DFT results

At the r²SCAN level, a Si dopant on a Ga site (site 1 of 2) in Ga2InP3 [P3m1, #156] (on 1 of 8 sublattice sites) shows a calculated highest occupied to lowest unoccupied eigenvalue gap of 0.000 eV.
At the PBEsol level, a neutral vacancy on the Ru sublattice in hexagonal perovskite Ba3CaRu2O9 (30-atom host supercell) (remark: doubtful: the cell isn't fully relaxed) shows a calculated highest occupied to lowest unoccupied eigenvalue gap of 0.000 eV.